(Y, Cl) co-doped anatase TiO2 (1 Y_Ti + 1 Cl_O in 16 f.u.) (zero-stress geometry in Pm, lowest-energy atomic arrangement found, directions of the perfect anatase cell, taking a ≤ b) was studied in r2SCAN+rVV10 (remark: this method missed its lab check; the cell is polar, so this may be a frozen ferroelectric's response), where its soft-mode wavenumber along a equals 268 cm⁻¹, its ω_soft (E ∥ b) equals 55 cm⁻¹, its ω_soft (E ∥ c) equals 326 cm⁻¹, its fractional soft-mode contribution to ε_ion along a equals 0.24, its soft-mode fraction of the ionic dielectric constant along b equals 0.24 and its fractional soft-mode contribution to ε_ion along c equals 0.14.